{"formula": "Li2AuSn", "sg": "F-43m", "case": "-2.4% biaxial strain in the (111) plane", "xc": "rev-vdW-DF2", "density of states within about 0.2 eV of the Fermi level [states/eV per atom]": 0.249, "mean Fermi velocity [10⁵ m/s]": 10.49, "energy relative to the unstrained cell [meV/atom]": 8.622, "mean in-plane stress, positive in tension [GPa]": -3.319}